Formula, Space group, Case, Method, Remark, Result
K2Si3C, R32, on the lattice of Ba2Si3C, GGA-PBE, -, "near-Fermi-level density of states (DOS, window half-width ≈ 0.4 eV) 0.573 states/eV per atom"
FeZn13, C2/m, +3% shear strain between [100] and [010], WC, -, "near-Fermi-level density of states (DOS, window half-width ≈ 0.4 eV) 0.298 states/eV per atom"
ordered Hf0.375Ti0.625Si, Pmm2, under 5 GPa pressure, LDA, -, "near-Fermi-level density of states (DOS, window half-width ≈ 0.4 eV) 0.521 states/eV per atom"
Al8CuAg3, C222, "(001) biaxial strain, ε = +0.8%", r²SCAN, doubtful, "near-Fermi-level density of states (DOS, window half-width ≈ 0.4 eV) 0.302 states/eV per atom; elastic strain energy 1.079 meV atom⁻¹"
HfTiNbN3, P3m1, -, r²SCAN, -, "near-Fermi-level density of states (DOS, window half-width ≈ 0.4 eV) 0.400 states/eV per atom"
Co2Ti2GeSi, P-6, uniaxial strain ε = +3% along [0001], SCAN, -, "near-Fermi-level density of states (DOS, window half-width ≈ 0.4 eV) 0.645 states/eV per atom"
V2Ta4C3N3, P-62m, -, r²SCAN, -, "near-Fermi-level density of states (DOS, window half-width ≈ 0.4 eV) 0.536 states/eV per atom"
Pb3P2As4Cl4, P3m1, -, optB88-vdW, -, "near-Fermi-level density of states (DOS, window half-width ≈ 0.4 eV) 0.253 states/eV per atom"
Ti2SeTe3, P-3m1, -, GGA-PBE, -, "near-Fermi-level density of states (DOS, window half-width ≈ 0.4 eV) 0.596 states/eV per atom"
Al2Cu9Ru, P-3m1, under 2.5 GPa pressure, GGA-PBE, -, "near-Fermi-level density of states (DOS, window half-width ≈ 0.4 eV) 0.469 states/eV per atom"
Ge3Si5C5Sn3, P3m1, -, LDA, -, "near-Fermi-level density of states (DOS, window half-width ≈ 0.4 eV) 0.164 states/eV per atom"
Mo3TaS4Se4, P3m1, -, PBE+D3(BJ), -, "near-Fermi-level density of states (DOS, window half-width ≈ 0.4 eV) 0.198 states/eV per atom"